Calculated properties

* Ba2AgSi3 (Fddd), Ga(Si) center (site 2 of 2), 1 in 12: PET-OMat-S (machine-learned potential) energy of substitution 0.08 eV
* Ba2SnTiO6 (Fm-3m), Ta(Sn) center, 1 in 4: DFT (LDA) (remark: doubtful: it includes the strain energy of another functional's geometry) energy of substitution -3.55 eV
* CoSi2 (I4/mmm), Al(Si) center, under -1.2% of biaxial strain in the (001) plane, 1 in 16: SCAN (remark: doubtful: it includes the strain energy of another functional's geometry) energy of substitution 0.10 eV
* Ga3PAs2 (Cm), S(As) center (site 1 of 4), 1 in 8: SevenNet-l3i5 (machine-learned potential) energy of substitution -0.32 eV
* CaHF (F-43m), Ba substituting for Ca, 1 in 8: SevenNet-l3i5+D3(BJ) (machine-learned potential) energy of substitution 0.58 eV
* Ag, Pd(Ag) center, 1 in 27: DFT (r2SCAN) (remark: doubtful: it includes the strain energy of another functional's geometry) energy of substitution -0.22 eV
* zinc blende GaN (F-43m), Pb(Ga) center, 1 in 27: r2SCAN+rVV10 energy of substitution 4.77 eV
* GaAlN2 (Cm), C(N) center (site 2 of 6), 1 in 12: r2SCAN+D3(BJ) (remark: doubtful: it includes the strain energy of another functional's geometry) energy of substitution 4.28 eV
* GeSi7 (P-42m), P substituting for Ge, under -2.25% of biaxial strain in the (001) plane, 1 in 4: DFT-PBEsol energy of substitution -0.12 eV
* SnGeSe4 (I-4), Fe(Sn) center, 1 in 5: DFT-PBEsol (remark: doubtful: it includes the strain energy of another functional's geometry) energy of substitution 1.44 eV
* Ru2CoCuAl8 (P4/mmm), Fe substituting for Ru (next to 8 Al and 2 Co), 1 in 8: DFT-PBEsol (remark: doubtful: it includes the strain energy of another functional's geometry) energy of substitution 0.36 eV
* NbMo3S7Se (P3m1), Sb substituting for S (site 6 of 7), 1 in 21: DFT (LDA) (remark: doubtful: it includes the strain energy of another functional's geometry) energy of substitution 2.12 eV
* Zr2AlN MAX phase, P(N) center, 1 in 8: SevenNet-l3i5 (machine-learned potential) energy of substitution 1.48 eV
* Hg2SeTe (R3m), Cu(Hg) center (next to 3 Se and 1 Te), 1 in 14: PET-OMAD-S+D3(BJ) (machine-learned potential) energy of substitution 0.48 eV
* Sn2S3Te (P3m1), Cl(S) center (site 2 of 3), 1 in 12: rev-vdW-DF2 energy of substitution -0.34 eV
* W2Mo2SeTe7 (Pm), Sb(Te) center (site 5 of 7), 1 in 14: PET-MAD-S 1.6 (machine-learned potential) (remark: doubtful: it includes the strain energy of another functional's geometry) energy of substitution 0.98 eV
* Al2AsSb (P-4m2), Te(As) center, 1 in 8: PBE+D3 (remark: doubtful: it includes the strain energy of another functional's geometry) energy of substitution 0.98 eV
* SnSi3 (P-4m2), As substituting for Sn, 1 in 8: DFT (LDA) (remark: doubtful: it includes the strain energy of another functional's geometry) energy of substitution 0.15 eV
* TiTaCo6 (P4/mmm), Mo(Ta) center, 1 in 4: DFT-PBE (remark: doubtful: it includes the strain energy of another functional's geometry) energy of substitution 0.62 eV
* NaAu2 (Fd-3m), Zn(Au) center, 1 in 16: DFT-PBE energy of substitution -0.10 eV
* α-SrSi2, Ge(Si) center, 1 in 16: MACE-MPA-0+D3(BJ) (machine-learned potential) energy of substitution -0.01 eV
* Pt3S2Se4 (P-3m1), Rh substituting for Pt (next to 6 Se), 1 in 12: r2SCAN+D3(BJ)-ATM (remark: doubtful: it includes the strain energy of another functional's geometry) energy of substitution -0.41 eV
* NbSi3C4 (P3m1), Ta(Nb) center, 1 in 4: DFT-PBEsol energy of substitution -0.18 eV
* HfWN2 (P-6m2), C(N) center, 1 in 18: DFT (r2SCAN) energy of substitution 0.65 eV